Formula  Symmetry  System  Theory  Remark  Result
tetragonal molybdenum disilicide (MoSi2)  I4/mmm  aluminum impurity atoms dissolved, rich limits set by the pure elements or spontaneous vacancies, ignoring other compounds  r²SCAN  this method missed its lab check; may not be converged with the cell's size; this route is in doubt  equilibrium activation energy of diffusion by Si vacancies, from its most stable site (Mo-rich) 2.48 eV; equilibrium activation energy of diffusion by Si vacancies, from its most stable site (Si-rich) 3.19 eV
orthorhombic titanium disilicide (TiSi2)  Fddd  magnesium impurity atoms dissolved, rich limits set by the pure elements or spontaneous vacancies, ignoring other compounds  optB86b-vdW on r2SCAN geometries  the same calculation in r2SCAN missed its lab check  equilibrium activation energy of diffusion by Si vacancies, from its most stable site (Ti-rich) 2.31 eV; equilibrium activation energy of diffusion by Si vacancies, from its most stable site (Si-rich) 3.44 eV
orthorhombic nickel monosilicide (NiSi)  Pnma  sodium impurity atoms dissolved, rich limits set by the pure elements or spontaneous vacancies, ignoring other compounds  r²SCAN  this method missed its lab check  equilibrium activation energy of diffusion by Si vacancies, from its most stable site (Ni-rich) 2.17 eV; equilibrium activation energy of diffusion by Si vacancies, from its most stable site (Si-rich) 3.12 eV
TaSi2  P6222  dissolved Ag, rich limits set by the pure elements or spontaneous vacancies, ignoring other compounds  PBEsol on r2SCAN geometries  the same calculation in r2SCAN missed its lab check  equilibrium activation energy of diffusion by Si vacancies, from its most stable site (Ta-rich) 2.31 eV; equilibrium activation energy of diffusion by Si vacancies, from its most stable site (Si-rich) 3.20 eV